[rMS-RPBEl] hexagonal VSi2: ΔH_f = -0.47 eV per atom; vs measured: formation enthalpy = -125.6 kJ/mol (hexagonal)
[r²SCAN] KMgBiCl6 (P312): D_calc = 2.957 g cm⁻³, mean nearest-neighbour (NN) spacing = 2.614 angstrom, cell length a = 6.812 angstrom, c-axis lattice parameter = 6.778 angstrom, ⟨d_NN⟩ (Bi site, 6-fold coordination) = 2.723 angstrom
[DFT-LDA] ordered Mg0.75Hg0.25O (P-6m2, no. 187): ΔH_f = -2.20 eV per atom
[DFT-LDA] CaZn3Se4 (P-43m, no. 215): volume = 24.9 Å3/atom
[HSE] Zr2MoAu (Fm-3m, no. 225), +3% biaxial strain in the (001) plane, other dimensions held: density of states N(E) averaged over approximately E_F ± 0.2 eV = 0.770 states/eV per atom, average v_F = 3.862 10⁵ m/s, elastic strain energy = 34.27 meV atom⁻¹, mean in-plane stress σ_∥ (positive = tensile) = 9.055 GPa
[r²SCAN] ZnPbP2 (I-42d, no. 122), on the lattice of ZnSnP2: mean nearest-neighbour (NN) spacing = 2.393 angstrom, ⟨d_NN⟩ (Pb site, 4-fold coordination) = 2.575 angstrom
[r²SCAN] Cs2ZrF6 (P-3m1, no. 164): D_calc = 4.452 g cm⁻³, mean nearest-neighbour (NN) spacing = 2.259 angstrom, cell length a = 6.397 angstrom, c-axis lattice parameter = 4.958 angstrom, ⟨d_NN⟩ (Zr site, 6-fold coordination) = 2.022 angstrom; vs measured: a = 6.41, c = 5.01 Å (K2GeF6 type)
[MACE-MPA-0 (machine-learned potential)] Ba3ZnO4 (R-3c, no. 167): stiffness matrix element C44 = 31.30 GPa, polycrystalline Poisson's ratio ν (Hill average) = 0.298, longitudinal sound speed in the polycrystalline material = 4.371 km s⁻¹, polycrystalline shear wave velocity = 2.344 km s⁻¹, Debye characteristic temperature from elastic data = 289.9 K
[GGA-PBEsol] BaCuZnAl (R3m, no. 160): orientation-averaged ρλ product = 16.39 10⁻¹⁶ Ω m², resistivity–mean free path product in the basal plane = 14.95 10⁻¹⁶ Ω m², ρ_0 × λ (∥ c) = 20.29 10⁻¹⁶ Ω m², polycrystalline Poisson's ratio ν (Hill average) = 0.295, longitudinal sound speed in the polycrystalline material = 3.925 km s⁻¹, polycrystalline shear wave velocity = 2.115 km s⁻¹
[GGA-PBEsol] CoAu2In2 (P3m1, no. 156): density of states N(E) averaged over approximately E_F ± 0.2 eV = 0.757 states/eV per atom, spin polarization near the Fermi level = -44.08 %, max. atomic spin moment m_s = 0.992 Bohr magnetons
[PET-OMat-S+D3(BJ) (machine-learned potential)] ordered Mg0.25Hg0.125Zn0.625Te (P3m1, no. 156): G_Hill = 16.40 GPa, Young's modulus E in the Hill approximation = 43.68 GPa, stiffness matrix element C11 = 65.75 GPa, stiffness matrix element C12 = 33.94 GPa, stiffness matrix element C13 = 27.48 GPa, stiffness matrix element C33 = 81.04 GPa
[GGA-PBEsol] LaRhTe (F-43m): stiffness matrix element C44 = 27.16 GPa, polycrystalline Poisson's ratio ν (Hill average) = 0.333, longitudinal sound speed in the polycrystalline material = 4.241 km s⁻¹, polycrystalline shear wave velocity = 2.124 km s⁻¹, Debye characteristic temperature from elastic data = 243.4 K
[r²SCAN+SOC] TaIn (P213, no. 198): volume = 20.0 Å3/atom
[GGA-PBEsol] ordered Ga0.4Al0.6P0.8As0.2 (Imm2, no. 44): minimum optical phonon frequency ω_min at the Γ point (imaginary modes negative) = 74.45 cm-1
[optPBE-vdW] NaCl-type GaTe, +2.25% biaxial strain in the (001) plane, other dimensions held: minimum optical phonon frequency ω_min at the Γ point (imaginary modes negative) = 23.92 cm-1
[PET-OMat-S (machine-learned potential)] MgZn4Te2Se3 (P1): volume = 26.6 Å3/atom
[evGW@r²SCAN] Ag2ZnSiS2Te2 (C2, no. 5): calculated band-gap energy = 1.88 eV
[GGA-PBEsol] ordered SnS0.25Se0.75 (R-3m, no. 166), -2.4% uniaxial strain along [1-100]: volume = 25.4 Å3/atom
[HSE06+D3(BJ)] TiTeSe (Cm): ΔH_f = -1.05 eV per atom
[mBEEF] Ca3N2 (P-3m1): calculated band-gap energy = 2.23 eV; vs measured: Ca3N2 (α, anti-bixbyite, Ia-3): band gap = 1.55 eV
[HSE] alpha-BeO, -2.25% uniaxial strain along [0001]: calculated minimum vertical band gap = 9.601 eV; vs measured: unstrained BeO (P63mc): band gap = 10.6 eV
[r²SCAN] AgAuSn8 (C222, no. 21), +2% biaxial strain in the (100) plane (remark: doubtful): density of states N(E) averaged over approximately E_F ± 0.2 eV = 0.418 states/eV per atom, elastic strain energy = 5.674 meV atom⁻¹
[PET-MAD-S 1.6 (machine-learned potential)] SrPt3Ga2 (P6/mmm, no. 191) (remark: without LO-TO splitting): top zone-centre optical mode = 238 cm-1
[HSE] Sr2FeO2F2 (I4/mmm) (remark: doubtful): calculated band-gap energy = 1.95 eV